PBEsol gives LuScPd₂ (Immm) an electronic DOS in a window of about ±0.4 eV centered on the Fermi energy of 0.638 states/eV per atom.

vdW-DF2 predicts that neutral C at an interstitial site (Cᵢ) in Mg₂Ir₅AlB₂ (P4/mbm) (periodic cell with 40 atoms) has an electronic DOS in a window of about ±0.4 eV centered on the Fermi energy of 0.227 states/eV per atom.

HSE06 gives the (110) SrLa₅In₄ surface (P4/mmm) (5.5 Å thick layer) (remark: doubtful: it includes the strain energy of another functional's geometry) an E_surf of 0.70 J m⁻².

LDA gives Ag-site Pd (PdAg) in AuAg₂ (I4/mmm) (1 out of 18) (remark: doubtful) an electronic DOS in a window of about ±0.4 eV centered on the Fermi energy of 0.246 states/eV per atom.

PBEsol gives In substituting for Al in Y3AlN (Pm-3m) (1 in 8) a ΔE_sub of -0.55 eV.

HSE06 gives MnPt₆Zn₅ (Cmmm) (remark: not the ground state) a theoretical band-gap energy of 0.00 eV.

LDA gives a neutral vacancy on the S sublattice (VS) in cubic Li₂S (sulfur-rich, 48 atoms/cell) (remark: doubtful: it includes the strain energy of another functional's geometry) a defect formation enthalpy ΔH_f of 4.91 eV.

vdW-DF predicts that K4LiAg3Se4 (I-42m) has a V/N of 27.6 Å^3/atom.